Simulation summary

crystal  symmetry  case  method  result
Fe₆AlGaSi₄  I4/mmm  -  r2SCAN meta-GGA  density of states within about 0.4 eV of the Fermi energy 0.579 states/eV per atom
Zr5WC3  P3m1  -  r2SCAN meta-GGA  enthalpy of formation -0.6 eV per atom
K₃NaS₄O₁₀  Pm  -  r2SCAN meta-GGA  average high-frequency dielectric constant 2.452; mean long-wavelength refractive index 1.566
InAlPAs  Pmm2  +1% biaxial strain in the (001) plane  r2SCAN meta-GGA  computed band-gap energy 1.5 eV
SrYAgTe₃  Cmcm  -  r2SCAN meta-GGA  static relative permittivity 17
CdZn₃Se₃Te  P3m1  -  DFT-LDA  V/N 24 Å^3/atom
TaAs₂  P-1  -  r2SCAN meta-GGA  V/N 18 Å^3/atom
SrPdZnGa₂  I-4m2  -  vdW-DF-cx  V/N 20 Å^3/atom
InAl4N5  R-3m  -  PET-OMat-S+D3(BJ) (machine-learned potential)  V/N 9 Å^3/atom
Rb₂TeO₄  I-42m  -  DFT-LDA  computed lowest direct bandgap 3.028 eV
V₄Mo₃  R-3m  -  DFT (PBEsol)  C33 304.8 GPa; C44 95.27 GPa; ν (Hill average) 0.366; longitudinal wave velocity of the polycrystalline aggregate 6.218 km s⁻¹; polycrystalline shear wave velocity 2.860 km s⁻¹; Debye temperature from elastic wave velocities 399.4 K
Hf₂PdIr  Fm-3m  -  r2SCAN+rVV10  density of states within about 0.2 eV of the Fermi energy 0.739 states/eV per atom